| compound | symmetry | system | method | remark | result |
|---|---|---|---|---|---|
| cubic KLaHfFeO6 | F-43m | - | DFT-PBEsol | - | DOS near E_F (about ±0.2 eV) 0.340 states/eV per atom; spin polarisation near the Fermi level -100 %; maximum site-projected spin moment 1.637 μB |
| AgIn2 | I4/mmm | - | DFT (r2SCAN) | - | DOS near E_F (about ±0.2 eV) 0.410 states/eV per atom; average v_F 12.02 10⁵ m/s |
| cubic MnCo | Pm-3m | +3% biaxial (111) strain at constant perpendicular cell length | SCAN | - | DOS near E_F (about ±0.2 eV) 0.871 states/eV per atom; average v_F 3.250 10⁵ m/s; spin polarisation near the Fermi level 64.38 %; maximum site-projected spin moment 3.177 μB; strain-induced change in total energy 30.07 meV per atom; average in-plane normal stress (+ tensile, − compressive) 12.64 GPa |
| tetragonal ordered W0.5Mo0.5Si2 | P4/mmm | +2% axial strain along [110] at fixed cross-section | DFT-PBEsol | - | DOS near E_F (about ±0.2 eV) 0.086 states/eV per atom; strain-induced change in total energy 7.573 meV per atom; uniaxial stress (tension positive) 8.961 GPa |
| orthorhombic CaHgH3F | Amm2 | - | DFT (r2SCAN) | - | DOS near E_F (about ±0.2 eV) 0.116 states/eV per atom |
| trigonal Co3Pd5Ni2 | P3m1 | uniaxial strain ε = +3% along [11-20] | DFT-PBE | - | DOS near E_F (about ±0.2 eV) 1.367 states/eV per atom; spin polarisation near the Fermi level -67.88 %; maximum site-projected spin moment 2.022 μB; strain-induced change in total energy 5.943 meV per atom; uniaxial stress (tension positive) 4.349 GPa |
| hexagonal Ti6GaBSb | P-6 | under 16 GPa pressure | DFT (LDA) | - | DOS near E_F (about ±0.2 eV) 0.628 states/eV per atom |
| rhombohedral Sb | R-3m | +2% biaxial strain in the (0001) plane, other dimensions held | DFT-PBEsol | doubtful | DOS near E_F (about ±0.2 eV) 0.069 states/eV per atom |